Simulation summary

When a surface Cu atom (bonded to H and 9 Cu, and to C of the adsorbate; 0.4 Å above the adsorbate-free surface's top heavy atom) beside the adsorbed product of the step C5H5* → C5H4* + H* (earlier: Cp is adsorbed alone) on adsorbate-free Cu(111) (adsorbed at a surface density of 1.14 × 10¹⁴ per cm²) is calculated with r2SCAN ΔSCF on r2SCAN+rVV10 geometries (remark: its lab check passed, but had no case like this; the product may have lower forms), the Cu 2p3/2 core-level binding energy (CLBE, Fermi-level reference, aligned to one measured peak) is 932.58 eV, the Cu 2p3/2 BE shift from the substrate signal is -0.23 eV, the initial-state part of BE(Cu 2p3/2) − BE(substrate Cu 2p3/2) is -0.02 eV and the Cu 2p3/2 final-state shift vs. the substrate line is -0.21 eV.